DFT results

| Formula | Space group | Functional | Remark | Highest phonon wavenumber at q = 0 (without LO–TO splitting) [1/cm] |
|---|---|---|---|---|
| ordered PbZr0.5Ti0.5O3 | No. 123 | DFT-PBEsol | without LO-TO splitting | 741 |